Simulation summary

the gas-phase dissociative electron attachment e⁻ + SnH3Br → SnH2Br⁻ + H
functional: r²SCAN-D4//ωB97X-D3(BJ)
remark: not checked against measurements
thermochemical threshold E$_{th}$(0 K): 0.46 eV

gas-phase dissociative electron attachment e⁻ + Ge(OH)(OiPr) → Ge(OiPr)⁻ + OH
functional: CCSD(T)//ωB97X-D3(BJ)
remark: not checked against measurements
thermochemical threshold E$_{th}$(0 K): 3.86 eV